Q: What does r²SCAN+rVV10 give for a (11-20) slab of CoRu2 (P-6m2) (4.0-Å-thick slab)?
A: The density of states within about 0.2 eV of the Fermi level is 1.039 states/eV per atom, the spin polarisation near the Fermi level is -9.61 % and the largest spin moment on one atom is 2.144 μB.

Q: What does HSE06 give for Cu2GeHf2Sb2Si (P-4m2)?
A: The density of states within about 0.4 eV of the Fermi level is 0.177 states/eV per atom.

Q: What does HSE06 give for As3Cs4Mg2PPb2 (Fmm2) (remark: doubtful: it includes the strain energy of another functional's geometry)?
A: The formation energy is -0.4 eV/atom.

Q: What does PBEsol give for α-Si3Ta5 (I4/mcm)?
A: The density of states within about 0.4 eV of the Fermi level is 0.363 states/eV per atom.